crystal	symmetry	case	theory	result
Cs3TbF6	Fm-3m	(100) surface, ending in half a plane of Cs over F	r²SCAN	ESS − EV (filled surface states) 0.18 eV; mean in-plane tensile surface stress 0.0 N/m
La2Zr2O7 (lanthanum zirconium oxide)	Cmc2_1, no. 36	-	r²SCAN	NN Zr–O separation 2.02 angstrom; NN La–O separation 2.36 angstrom